Compound; Space group; System; Functional; Remark; Result; measured
CdS4Sn3; Pm-3m, No. 221; -; r2SCAN; -; average volume per atom 23 Å³/atom; -
Al2Cu3GaSe6; C2, No. 5; substitutional Co impurity at the Al site (site 1 of 3), 1/8 substitution; HSE06; -; ΔE_sub 1.6 eV; -
MnAl; Pm-3m; Mo substituting for Mn, 1 in 16; PBEsol; -; "density of states N(E) averaged over approximately E_F ± 0.4 eV 0.926 states/eV per atom; spin polarization around the Fermi energy -69.43 %; total spin magnetic moment of the cell 29.92 μ_B; highest spin moment of any atom 2.175 μ_B"; -
CoIn5; I4/mcm; (100) surface, 3.5 Å film; PBEsol; -; theoretical energy gap 0.0 eV; -
CuGePSe(11-20); R3m, No. 160; 9.6 Å thick film; r2SCAN; -; conduction band minimum below the vacuum level 4.8 eV; -
LiLuS2(101); I41/amd, No. 141; 9.5 Å thick film; HSE06; -; ionisation energy 6.5 eV; -
Br2HfS2; C2/m, No. 12; sheet, 1-layer; HSE12; -; conduction band minimum below the vacuum level 3.9 eV; -
ordered Zr2.5Ti2.5Ge3; Amm2, No. 38; neutral Zr vacancy defect (next to 5 Ge, 5 Ti and 5 Zr), 32-site supercell, all Δμ = 0 relative to the elemental phases; PBEsol; -; formation enthalpy 3.6 eV; -
ordered In1.5Ga1.5S4; Imm2, No. 44; neutral In vacancy defect (4-fold site), 28-site supercell, all Δμ = 0 relative to the elemental phases; LDA; doubtful: it includes the strain energy of another functional's geometry; formation enthalpy 0.2 eV; -
Mn4Ti5W; P4/mmm, No. 123; -; MACE-MPA-0 (machine-learned potential); -; "Voigt–Reuss–Hill shear modulus 51.06 GPa; modulus of elasticity (Hill average) 138.8 GPa; elastic stiffness c11 255.2 GPa; elastic stiffness c12 118.8 GPa; elastic stiffness c13 115.8 GPa; elastic stiffness c33 270.4 GPa"; -
AgBiSr2(110); Fm-3m, No. 225; 8.4 Å thick film; PBEsol; -; theoretical energy gap 0.0 eV; -
Pd2Ta; Immm, No. 71; substitutional Au impurity at the Pd site, 1/18 substitution; r2SCAN; -; "length of lattice vector a 2.871 Å; b 3.864 Å; c-axis lattice parameter 8.440 Å; average nearest-neighbor distance at the 12-coordinate dopant site 2.824 Å; volume change per atom 0.476 %"; -
Br5Cs2ITi; I4mm, No. 107; -; PET-MAD-S 1.6 (machine-learned potential); without LO-TO splitting; maximum zone-center phonon frequency (no LO-TO splitting) 244 cm^-1; -
AuLaS2; Pnnm, No. 58; substitutional N impurity at the S site, 1/16 substitution; HSE06; doubtful: it includes the strain energy of another functional's geometry; ΔE_sub 3.9 eV; -
LaLu2NbO7; Cmcm, No. 63; -; r2SCAN; doubtful: the cell isn't fully relaxed; average electron effective mass 1.94 mₑ; -
Au2Cr3Pt3; Cmmm, No. 65; -; PBEsol; not the ground state; "ν_VRH 0.319; longitudinal acoustic velocity (polycrystalline average) 4.100 km/s; shear sound speed (polycrystalline) 2.115 km/s; θ_D^el 286.1 K"; -
AgAlO4Si; I-4, No. 82; substitutional Sn impurity at the Al site, 1/5 substitution; LDA; doubtful; "total spin magnetic moment of the cell 0.462 μ_B; highest spin moment of any atom 0.131 μ_B"; -
BaIrP(001); Cmce, No. 64; 15.4 Å thick film; BEEF-vdW; -; work function φ 4.1 eV; -
Ba2LaRuO6; P-1; S substituting for O (site 1 of 3), 1 in 24; HISS; not the ground state; "theoretical max. energy gap near E_F 2.630 eV; theoretical E_gap (HOMO-LUMO) 2.630 eV; total spin magnetic moment of the cell 12 μ_B; highest spin moment of any atom 1.993 μ_B"; -
Bi2S3 (bismuth(III) sulfide); R-3c, No. 167; -; r2SCAN; -; heat of formation -0.4 eV/atom; Bi2S3 (bismuthinite, Pnma): formation enthalpy = -143.1 kJ/mol
HfTi2V2N5; I4/mmm; -; r2SCAN+SOC; doubtful: it includes the strain energy of another functional's geometry; heat of formation -1.6 eV/atom; -
Pd12SbSc3; P4/mmm, No. 123; neutral Sc-on-Pd antisite defect (site 4 of 5), 32-site supercell, all Δμ = 0 relative to the elemental phases; PBEsol; -; formation enthalpy -0.2 eV; -
AlPtTcTi; F-43m, No. 216; neutral Pt vacancy defect, 32-atom supercell; r2SCAN; -; "mean radial displacement of the defect's first coordination shell (positive outward) -0.076 Å; maximum host-atom displacement 0.100 Å"; -
Co2FeNiPd; P-1, No. 2; -; r2SCAN; doubtful: it includes the strain energy of another functional's geometry; energy of mixing ΔE_mix (reference states: FeCo2Ni2 and FeCo2Pd2, both in space group C2/m) 12.94 meV/atom; -
Pb4SSe3; C2/m; -; PET-MAD-S 1.6 (machine-learned potential); -; heat of formation -0.7 eV/atom; -
AsCu4Sb3Sr4; I4mm, No. 107; -; SevenNet-l3i5 (machine-learned potential); -; B_0 33 GPa; -
Ga4In2PSb5; P3m1, No. 156; substitutional Sn impurity at the Sb site (site 2 of 5), 5% Sn doping; HSE06; -; theoretical E_gap (HOMO-LUMO) 0.000 eV; -
HPd3Tl; Pm-3m, No. 221; substitutional Pb impurity at the Tl site, 1/7 substitution; rMS-RPBEl; doubtful: it includes the strain energy of another functional's geometry; ΔE_sub -0.1 eV; -
BrRhTe; -; substitutional S impurity at the Br site in a sheet, 1/12 substitution; PBEsol; -; "total spin magnetic moment of the cell 1 μ_B; highest spin moment of any atom 0.242 μ_B"; -
SSb2Te2; P2/m, No. 10; sheet, 1-layer; LDA; -; theoretical energy gap 0.4 eV; -
HgMgTe4Zn2(11-20); P3m1, No. 156; 8.8 Å thick film; r2SCAN; -; conduction band minimum below the vacuum level 3.6 eV; -
ordered Ba2.5Ca0.5Mg2(101); P4/mmm, No. 123; 12.6 Å thick film; r2SCAN+SOC; -; theoretical energy gap 0.0 eV; -